Computed values

Ca3Ta2O8 (calcium tantalum oxide) (C2/m)
functional: r2SCAN
lowest zone-centre optic mode frequency (negative when imaginary): 47.50 cm^-1
orientationally averaged electronic relative permittivity εr,∞: 3.350
directionally averaged long-wavelength refractive index: 1.830

ordered Mg0.2Zn0.8S (R-3m)
functional: SevenNet-0 (machine-learned potential)
lowest zone-centre optic mode frequency (negative when imaginary): -28.11 cm^-1

Cs2K2OAt2 (I4/mmm)
functional: SG4
lowest zone-centre optic mode frequency (negative when imaginary): 27.06 cm^-1

Na2SnBr4 (sodium tin bromide) (Cmmm)
functional: PBEsol
lowest zone-centre optic mode frequency (negative when imaginary): 38.31 cm^-1
orientationally averaged electronic relative permittivity εr,∞: 3.757
directionally averaged long-wavelength refractive index: 1.938

Sc4YAlN6 (scandium yttrium aluminum nitride) (Amm2)
functional: PBEsol
lowest zone-centre optic mode frequency (negative when imaginary): -154.1 cm^-1

B5 N4 Sb1 (I-4m2)
functional: SevenNet-l3i5 (machine-learned potential)
lowest zone-centre optic mode frequency (negative when imaginary): 66.13 cm^-1

Ag2RhO2F (P-3m1)
functional: PBEsol
lowest zone-centre optic mode frequency (negative when imaginary): -52.09 cm^-1

LaWN3 (P21/m)
functional: r2SCAN
lowest zone-centre optic mode frequency (negative when imaginary): 52.07 cm^-1

Nb-Ag compound NbAg4 (I4/m)
functional: HISS
lowest zone-centre optic mode frequency (negative when imaginary): 113.7 cm^-1

Ru-Pt-Ni compound RuPt3Ni2 (P3m1), using the RuCo3Ni2 cell parameters
functional: PET-OMat-S (machine-learned potential)
lowest zone-centre optic mode frequency (negative when imaginary): 60.25 cm^-1

SrAgO2 (strontium silver oxide) (P4/mmm), uniaxially strained by +0.8% along [001]
functional: PBEsol
lowest zone-centre optic mode frequency (negative when imaginary): 91.72 cm^-1

MgCdHg2Te4 (magnesium cadmium mercury telluride) (Cm)
functional: MACE-MPA-0 (machine-learned potential)
lowest zone-centre optic mode frequency (negative when imaginary): 25.05 cm^-1

NbIr3 (Pm-3m), +1.5% biaxial strain in the (001) plane
functional: PBEsol
lowest zone-centre optic mode frequency (negative when imaginary): 127.4 cm^-1

MgZnSe2 (P3m1)
functional: PBEsol
lowest zone-centre optic mode frequency (negative when imaginary): 49.43 cm^-1
orientationally averaged electronic relative permittivity εr,∞: 5.971
κl,avg (300 K): 10.78 W/m·K
in-plane (⊥ c) lattice thermal conductivity at 300 K: 11.35 W/m·K
κL along the c axis at 300 K: 9.634 W/m·K
orientation-averaged phonon thermal conductivity at 300 K for isotopically pure material: 11.35 W/m·K

Mg3 S5 Se1 Zn3 (P3m1)
functional: r2SCAN
lowest zone-centre optic mode frequency (negative when imaginary): 33.83 cm^-1
orientationally averaged electronic relative permittivity εr,∞: 4.663
directionally averaged long-wavelength refractive index: 2.159
optical birefringence (extraordinary minus ordinary): -0.041

TiP (titanium phosphide) (P-6m2)
functional: HSE06
lowest zone-centre optic mode frequency (negative when imaginary): 320.5 cm^-1

Mg2AgGaTe4 (I-42m), +4.5% uniaxial strain along [001], other dimensions held
functional: HISS
lowest zone-centre optic mode frequency (negative when imaginary): 47.49 cm^-1

MgHg3ZnTe5 (magnesium mercury zinc telluride) (R3m), uniaxially strained by -2.4% along [11-20]
functional: PBEsol
lowest zone-centre optic mode frequency (negative when imaginary): 16.42 cm^-1

A15 Mo3Al
functional: r2SCAN
lowest zone-centre optic mode frequency (negative when imaginary): 163.0 cm^-1

Ba2LaRuO6 (barium lanthanum ruthenium oxide) (R-3)
functional: r2SCAN
remark: not the ground state; doubtful: two programs disagree under PBEsol
lowest zone-centre optic mode frequency (negative when imaginary): 37.40 cm^-1

YPd2Al3 (P6/mmm)
functional: PET-OMat-S (machine-learned potential)
lowest zone-centre optic mode frequency (negative when imaginary): 95.78 cm^-1

C1 Cl1 O2 Pb1 (C2/m), under biaxial strain of +1% in the (010) plane
functional: r2SCAN
lowest zone-centre optic mode frequency (negative when imaginary): 34.08 cm^-1
orientationally averaged electronic relative permittivity εr,∞: 4.160
directionally averaged long-wavelength refractive index: 2.040

Re3SnGe2 (P6/mmm), on the lattice of Mn3SnGe2
functional: r2SCAN
lowest zone-centre optic mode frequency (negative when imaginary): -77.15 cm^-1

Sr2PbS3 (strontium lead sulfide) (P-3m1)
functional: PBEsol
lowest zone-centre optic mode frequency (negative when imaginary): 50.93 cm^-1

SrSnS3 (strontium tin sulfide) (C2/m)
functional: HSE06
lowest zone-centre optic mode frequency (negative when imaginary): -56.37 cm^-1

HfNb2O4 (hafnium niobium oxide) (I41/amd), using the HfV2O4 cell parameters
functional: r2SCAN
lowest zone-centre optic mode frequency (negative when imaginary): -247.4 cm^-1

Cd1 S1 Te2 Zn2 (I-4m2), uniaxially strained by +3% along [001]
functional: r2SCAN
lowest zone-centre optic mode frequency (negative when imaginary): 39.52 cm^-1

SrMgPdGe2 (strontium magnesium palladium germanide) (I-4m2), sheared by +3% between the [100] and [001] axes
functional: PBEsol
lowest zone-centre optic mode frequency (negative when imaginary): 87.47 cm^-1

BaTiO3 (Amm2), +1.5% shear strain between [001] and [010]
functional: PBEsol
lowest zone-centre optic mode frequency (negative when imaginary): -70.58 cm^-1
orientationally averaged electronic relative permittivity εr,∞: 6.060
directionally averaged long-wavelength refractive index: 2.462
experiment: unstrained BaTiO3 (P4mm): electronic permittivity 5.76 (approximate, square of visible refractive index 2.4); unstrained BaTiO3 (orthorhombic, Amm2): refractive index 2.395 (at 589 nm, least principal value)

TiSn2O6 (titanium tin oxide) (P-31m)
functional: HSE06
lowest zone-centre optic mode frequency (negative when imaginary): 86.29 cm^-1

K2MgHfTe4 (potassium magnesium hafnium telluride) (I-42m)
functional: vdW-DF2
lowest zone-centre optic mode frequency (negative when imaginary): 49.82 cm^-1

wurtzite InSb (P63mc), sheared by +1.8% between the [1-100] and [0001] axes
functional: r2SCAN
lowest zone-centre optic mode frequency (negative when imaginary): 31.53 cm^-1